Formula  Space group  System  experiment  Functional  Remark  Result
Al3GaN6Sc2  No. 38  C-for-N substitution (C_N) (site 3 of 6), C doping level: 16.7%  -  DFT-LDA  -  computed max. energy gap near E_F 1.299 eV; computed energy gap between occupied and unoccupied states 0.000 eV
(10-10)-oriented CrMo3N4 surface  No. 164  d_slab = 7.4 Å  -  DFT (PBE)  doubtful  average DOS within approximately ±0.2 eV of the Fermi level 0.729 states/eV per atom
bismuth trisulfide  -  freestanding sheet  -  PBE+rVV10L  -  valence band maximum below the vacuum level 6.5 eV
orthorhombic tridymite (SiO2)  C2221  -  SiO2 (phase not stated): formation enthalpy -910.7 kJ/mol (298 K)  r2SCAN meta-GGA  -  formation energy -3.0 eV per atom
(100)-oriented D022 Ni3V surface  -  d_slab = 5.3 Å  -  r2SCAN meta-GGA  -  surface energy γ 3.0 J m-2
ordered Mg0.5Zn0.5O  No. 123  -  -  rigid-ion Morse (force field)  -  highest phonon frequency at q = 0 for the cell used in the calculation 661.5 cm-1; ΔE_mix vs. Fm-3m ZnO and Fm-3m MgO 3.407 meV/atom
B1 calcium sulphide  -  -  bulk modulus 56.7 GPa (oldhamite, XRD under pressure)  DFT (PBEsol)  -  bulk modulus 61 GPa
Al7P3Sb4  No. 5  -  -  DFT (PBE)  -  harmonic average of the effective mass of holes over crystal directions 0.285 m0
HgSbAsO6  P312  -  -  DFT (PBE)  -  average electron effective mass 0.17 m0
(100)-oriented lithium orthothiophosphate surface  No. 121  d_slab = 5.5 Å  -  DFT (PBEsol)  -  CBM depth below vacuum 3.0 eV
HfTiO4  P-421m  (100) surface, 4.8 Å film  -  DFT (PBE)  -  CBM depth below vacuum 4.1 eV
thenardite (anhydrous sodium sulfate)  No. 70  (010) slab, d_slab = 12.2 Å  -  DFT (PBEsol)  -  valence band maximum below the vacuum level 6.4 eV